Calculated properties

At the RPBE on rescaled r²SCAN geometries level, N bound to the C vacancy in cubic NbC (Fm-3m, No. 225) (nitrogen with 6 Nb in its first coordination shell) (remark: not checked against measurements) shows a binding energy of interstitial N to the vacancy (positive if they attract, without zero-point energy) of 4.51 eV and a binding energy of interstitial N to the vacancy (positive if they attract, with zero-point energy from r2SCAN) of 4.54 eV.